gas-phase reaction YCp3(PMe3) → YCp3 + PMe3 | a collision-limit estimate on PBE0-D3(BJ) (remark: not checked against measurements) | upper limit of log10 k∞ (k∞ in s⁻¹) at 200 °C: 8.6 | upper limit of log10 k∞ (k∞ in s⁻¹) at 300 °C: 10.4 | upper limit of log10 k∞ (k∞ in s⁻¹) at 400 °C: 11.6
gas-phase reaction InCl3(PH3) → InCl3 + PH3 | a collision-limit estimate on ωB97M-V//PBE0-D3(BJ) (remark: not checked against measurements) | upper limit of log10 k∞ (k∞ in s⁻¹) at 200 °C: 9.7 | upper limit of log10 k∞ (k∞ in s⁻¹) at 300 °C: 10.9 | upper limit of log10 k∞ (k∞ in s⁻¹) at 400 °C: 11.8